1. W at the Σ19 (331)[1-10] symmetric-tilt GB of fcc Cu, 0.9 solute atoms per nm²: r2SCAN meta-GGA (remark: this method missed its lab check) segregation energy at the most stable site, relative to the most stable site in bulk Cu (negative = bound) -0.38 eV